formula	symmetry	case	theory	E_strained − E_unstrained [meV/atom]	average in-plane stress (σxx + σyy)/2 (tensile > 0) [GPa]
SnGe4Si7	No. 8	biaxially strained by -2% in the (010) plane	PET-OMat-S (machine-learned potential)	9.276	-3.324